DFT results

Formula; Symmetry; Case; Functional; Remark; Result; experiment
Sc₂AuAg₃; P4mm; W at the Sc position (next to 9 Ag and 1 Au), 1-in-8 replacement; PBEsol; -; electronic density of states near the Fermi level (within about 0.4 eV) 0.386 states/eV per atom; -
V₂S; P4/nmm; -; r2SCAN+rVV10; -; electronic density of states near the Fermi level (within about 0.4 eV) 0.664 states/eV per atom; -
ZrNb₅N₆; R32; neutral interstitial O atom, 48 atoms per supercell, pure elements as reference; PBEsol; -; formation enthalpy 0.9 eV; -
LaGaSe2; Pm; -; PBEsol; doubtful; "⟨ε_∞⟩ 14.57; n_∞ (orientational average) 3.817"; -
(001)-oriented Mg₈PdAu₂ surface; Immm; thickness t = 6.2 Å; PBEsol; -; γ_surf 1.0 J/m^2; -
BaIrGaO6; P312; neutral O vacancy, 27-atom cell, from the pure elements; vdW-DF2; doubtful: it includes the strain energy of another functional's geometry; formation enthalpy 1.4 eV; -
SrIn₂SnO₆; R3; -; r2SCAN; -; "computed largest energy gap near the Fermi level 2.062 eV; computed occupied-unoccupied gap 2.062 eV"; -
(100)-oriented Ta₄N₅ surface; I4/m; thickness t = 10.2 Å; HSE06; doubtful: it includes the strain energy of another functional's geometry; γ_surf 2.2 J/m^2; -
LuCu6O8; I4/mmm; -; PBEsol; -; electronic density of states near the Fermi level (within about 0.4 eV) 0.453 states/eV per atom; -
Mn₆CoPt; P4/mmm; neutral Mn monovacancy (next to 2 Co, 8 Mn and 2 Pt), supercell of 32 atoms; PBEsol; doubtful: the cells may be in different spin or electronic states, so their differences needn't come from the stated change; "average nearest-neighbor outward relaxation at the defect site -0.032 Å; largest atomic shift in the host crystal 0.099 Å"; -
B-Nb₂O₅; -; -; PBEsol+SOC; -; "computed largest energy gap near the Fermi level 2.579 eV; computed occupied-unoccupied gap 2.579 eV"; Nb2O5 (phase not stated): band gap = 3.48 eV
(101̄0)-oriented Sc₄PdNi₃ surface; R3̄m; thickness t = 5.2 Å; HSEsol; -; vacuum work function 3.3 eV; -
SrIrRh₂Ga₄; R3̄m; -; PBEsol; -; electronic density of states near the Fermi level (within about 0.4 eV) 0.391 states/eV per atom; -
CrCoGe; P6₃/mmc; Al at the Ge position, 1-in-12 replacement; r2SCAN; -; "electronic density of states near the Fermi level (within about 0.4 eV) 0.567 states/eV per atom; spin polarisation near the Fermi level 24.55 %; total magnetization of the cell 39.59 Bohr magnetons; largest single-site spin moment (m_max) 2.898 Bohr magnetons"; -
ordered In₀.₁₂₅Al₀.₈₇₅P₀.₁₂₅As₀.₈₇₅; Cm; neutral Al monovacancy (site 1 of 5), 32 atoms per supercell, pure elements as reference; r2SCAN; -; formation enthalpy 4.4 eV; -
ordered Ga₀.₈Al₀.₂P₀.₂Sb₀.₈; Imm2; -; PET-OMAD-S (machine-learned potential); -; lowest q = 0 optical phonon frequency ν_opt (minus sign if imaginary) 44.29 cm-1; -